{"formula": "Pd2TeSeS2", "sg": "P2_1", "case": "pressure: 4 GPa", "xc": "rVV10", "distance from S to its farthest first-shell neighbor [Å]": 2.615, "relative volume variation [%]": -11.90}
{"formula": "SnPb2S2Se", "sg": "Imm2", "case": "+1.5% isotropic strain within the (001) plane", "xc": "DFT-PBEsol", "distance from S to its farthest first-shell neighbor [Å]": 3.008, "(001) out-of-plane strain [%]": -1.121}